First-principles data

| Formula | Space group | Functional | Remark | Result |
|---|---|---|---|---|
| MgCdZn2Te4 | P3m1 | r2SCAN+D3(BJ) | - | reciprocal of the direction-averaged inverse hole effective mass 0.338 m_e |
| AlIn3O4F4 | P3m1 | GGA-PBEsol | doubtful | reciprocal of the direction-averaged inverse hole effective mass 3.683 m_e |
| ordered Ge0.2Si0.8C | I-4 | GGA-PBEsol | - | reciprocal of the direction-averaged inverse hole effective mass 0.468 m_e; polycrystalline shear modulus in the Voigt-Reuss-Hill approximation 179.4 GPa; aggregate Young's modulus Y (VRH) 420.7 GPa; elastic stiffness coefficient c11 416.5 GPa; elastic stiffness coefficient c12 92.80 GPa |
| Cd2Sn3O8 | C2/m | HSE06 hybrid DFT | doubtful | reciprocal of the direction-averaged inverse hole effective mass 1.698 m_e |
| AuAgLu2Ba2Se2Te4 | Amm2 | r2SCAN meta-GGA | - | reciprocal of the direction-averaged inverse hole effective mass 0.308 m_e |
| Pb4CdS3Se2 | I4mm | optB88-vdW | doubtful: the gap is so narrow that the bands may be inverted | reciprocal of the direction-averaged inverse hole effective mass 0.261 m_e |
| ZnSr2O3 | Immm | DFT-LDA | - | reciprocal of the direction-averaged inverse hole effective mass 1.491 m_e; polycrystalline shear modulus in the Voigt-Reuss-Hill approximation 60.64 GPa; aggregate Young's modulus Y (VRH) 154.9 GPa; νH 0.277; aggregate compressional wave velocity VP 5.916 km/s |
| Ti2LaKO6 | C2/m | r2SCAN+D3(BJ)-ATM | doubtful | reciprocal of the direction-averaged inverse hole effective mass 1.466 m_e |